Simulation summary

Compound & Symmetry & Case & Method & Remark & Result \\
\hline
Bi1 Cu6 Ga1 & P$\bar{6}$m2, No. 187 & ε$_{biax}$ = -0.5% in the (0001) plane & PBE & - & DOS within ~0.2 eV of E$_{F}$ 0.310 states/eV per atom; mean in-plane stress (negative in compression) -0.416 GPa \\
Hf1 O8 Ti2 V1 & Pmmm, No. 47 & +5.4% shear deformation between [010] and [001] & PBE+U & - & max. atomic spin moment m$_{s}$ 1.063 Bohr magnetons \\
chalcopyrite AgAlSe2 & I-42d & - & PBEsol & - & Voigt–Reuss–Hill shear modulus 17.91 GPa; aggregate Young's modulus Y (VRH) 49.03 GPa; C$_{11}$ 80.68 GPa; C$_{12}$ 55.14 GPa; C$_{13}$ 54.33 GPa \\
Ru1 Si1 & P6$_{3}$/mmc, No. 194 & initial structure: wurtzite & PBEsol & - & volume per atom 16.7 A^3/atom \\
MnZn2S3 & I-4m2 & - & PBE & - & electron effective mass m* 0.56 mₑ \\
ReMoO6 & P4/mmm & - & r2SCAN+rVV10 & doubtful & DOS within ~0.4 eV of E$_{F}$ 0.148 states/eV per atom \\
ordered Sn$_{0.125}$Si$_{0.875}$ & P$\bar{4}$3m, No. 215 & uniaxial strain ε = +1% along [110] & PBEsol & without LO-TO splitting & highest optical phonon frequency at Γ 472 cm⁻¹ \\
TaRuCoAl & P4mm & at 4 GPa & LDA & - & DOS within ~0.2 eV of E$_{F}$ 0.571 states/eV per atom; mean Fermi speed 3.383 10⁵ m/s \\